First-principles data

Ca2Y2Au3 in R-3m; r²SCAN; nearest-neighbour bond length d(Y–Au): 2.91 Å; nearest-neighbour bond length d(Ca–Au): 3.08 Å
tetragonal Sc₂TiIr₃ in P4/mmm, #123; r²SCAN; nearest-neighbour bond length d(Ti–Ir): 2.66 Å; nearest-neighbour bond length d(Sc–Ir): 2.76 Å
monoclinic Sc₄Fe₂In₅ in P2/m, #10; r²SCAN; Fe–Fe nearest-neighbor distance: 2.31 Å; nearest-neighbour bond length d(Sc–Fe): 2.71 Å; nearest-neighbour bond length d(Fe–In): 2.86 Å; In–In nearest-neighbor distance: 3.00 Å
rhombohedral Sr₂InRh₃O₈ in R3m, #160; r²SCAN; nearest-neighbour bond length d(Rh–O): 2.03 Å; nearest-neighbour bond length d(In–O): 2.09 Å; nearest-neighbour bond length d(Sr–O): 2.26 Å
triclinic C₁₁H₁₃N₃O₃ in P-1, #2; r²SCAN+rVV10; nearest-neighbour bond length d(H–O): 0.98 Å; nearest-neighbour bond length d(C–H): 1.08 Å; nearest-neighbour bond length d(C–O): 1.23 Å; N–N nearest-neighbor distance: 1.29 Å; nearest-neighbour bond length d(C–N): 1.35 Å; C–C nearest-neighbor distance: 1.39 Å
rhombohedral BaIn₃Bi₃ in R-3, #148; r²SCAN+rVV10; nearest-neighbour bond length d(In–Bi): 2.98 Å; nearest-neighbour bond length d(Ba–Bi): 3.58 Å
monoclinic Y₂WMoSi₂C in Cm, #8; r²SCAN; nearest-neighbour bond length d(W–C): 1.99 Å; nearest-neighbour bond length d(Mo–C): 2.01 Å; Si–Si nearest-neighbor distance: 2.47 Å; nearest-neighbour bond length d(Y–C): 2.60 Å
orthorhombic Ce₂NHCl₂ in Ibam, #72; r²SCAN; nearest-neighbour bond length d(Ce–N): 2.30 Å; nearest-neighbour bond length d(Ce–H): 2.51 Å; nearest-neighbour bond length d(Ce–Cl): 3.09 Å
monoclinic LaAu₁₁Al in C2/m, #12; r²SCAN; nearest-neighbour bond length d(Au–Al): 2.61 Å; Au–Au nearest-neighbor distance: 2.75 Å; nearest-neighbour bond length d(La–Au): 3.28 Å
tetragonal Y₅IrAg₄ in P4/mmm, #123; r²SCAN; nearest-neighbour bond length d(Y–Ir): 2.99 Å; nearest-neighbour bond length d(Y–Ag): 3.12 Å
monoclinic InTi₅Se₂S₆ in C2/m, #12; r²SCAN; nearest-neighbour bond length d(Ti–S): 2.39 Å; nearest-neighbour bond length d(Ti–Se): 2.56 Å; nearest-neighbour bond length d(In–Se): 3.30 Å
monoclinic Rb₃LuF₆ in C2/m, #12; r²SCAN; nearest-neighbour bond length d(Lu–F): 2.13 Å; nearest-neighbour bond length d(Rb–F): 2.71 Å